Within r2SCAN meta-GGA, Cd3Zn3S2Se4 (space group P3m1) is found to have an elastic constant C33 of 114.5 GPa, an elastic constant C44 of 16.76 GPa, a Hill-averaged Poisson ratio of 0.344, a longitudinal sound speed in the polycrystalline material of 4.144 km s⁻¹, a transverse wave speed cT in a polycrystalline solid of 2.019 km s⁻¹ and a ΘD (elastic) of 232.5 K.

Within r2SCAN meta-GGA, CdCu2GeTe4 (space group I-4, tetragonal) (-1.5% (001) biaxial strain) is found to have a cell length a of 6.033 Å, a cell parameter along the c axis of 12.48 Å, a ρ_calc of 6.014 g/cc, an average nearest-neighbour interatomic distance of 2.601 Å, a shortest Te nearest-neighbour distance of 2.555 Å and a largest Te–ligand distance in the first coordination shell of 2.799 Å. Measurements on unstrained CdCu2GeTe4 (stannite, I-42m) find a density of 6.12 g/cm³ (300 K, X-ray).

Al2Au2Mg2Sr (space group R-3m, rhombohedral) was studied in PET-OMat-S (machine-learned potential), where its ΔHf equals -0.48 eV/atom.

InCuBr4 (space group I-4, tetragonal) was studied in r2SCAN meta-GGA, where its theoretical minimum vertical band gap equals 1.463 eV.